## S solute at a symmetric Σ11 (332)/[1-10] tilt boundary in BCC Mo, at interstitial sites, 4.3 atoms nm⁻² of solute
DFT-r2SCAN results
minimum S-Mo distance: 2.28 angstrom
S solute Bader net charge: -1.15 e
expansion normal to the boundary relative to the clean boundary: 0.37 angstrom